- bilayer of boron phosphide on MoSSe (Se-Mo-S from the bottom) in AbA Ab stacking, site order bottom to top, uppercase = anion, coherently strained layers: rev-vdW-DF2 (remark: not checked against measurements; sensitive to the choice of valence shells) stacking energy relative to AbA Bc 43.99 meV per unit cell, interlayer spacing d (between the facing atomic planes) 3.566 Å